Calculated properties

Cr(111)/Pca2_1-Hf0.5Zr0.5O2(111)/Cr(111) junction in short circuit, 6 cation planes thick, ordered alloy, bcc Cr strained to fit the film, abrupt single-domain model, polarization counted from cubic fluorite, at the interface that the polarization points toward by r2SCAN+rVV10 (remark: not checked against measurements; the electrode is strained by up to 6.0%) => areal density of contacts from the film's O to the electrode's Cr 8.8 per nm², shortest length of contacts from the film's O to the electrode's Cr 1.84 Å, mean length of contacts from the film's O to the electrode's Cr 1.97 Å, areal density of contacts from the film's Hf to the electrode's Cr 17.7 per nm², shortest length of contacts from the film's Hf to the electrode's Cr 2.76 Å, mean length of contacts from the film's Hf to the electrode's Cr 3.33 Å